DFT results

DD-PBE0 on HSE06 geometries run on bixbyite In2O3, molybdenum atom occupying an indium lattice site, charge +1, spin 1, on the In site with 6 O at a mean 2.19 Å, about C2 symmetry, nucleus: In with 6 O at 2.13 to 2.28 Å, 3.85 Å from the atom with the most spin, mean of 2 alike (remark: rough, as it's sensitive to the k-mesh; the isotropic part lacks core polarization) finished: ¹¹⁵In isotropic hyperfine constant = 22.0 MHz, axial hyperfine parameter b for indium-115 (with A∥ = a + 2b) = 0.97 MHz